Computed values

crystal  method  E − E_start [eV]
Si: silicon with 1 N and 2 Si added, structure 4f97ec  Ours   (PBEsol)  0.79
HfO2: the (−111) surface of monoclinic HfO2 with 1 N, 1 O and 2 H added, structure 0789c1  Ours   (PBEsol)  0.44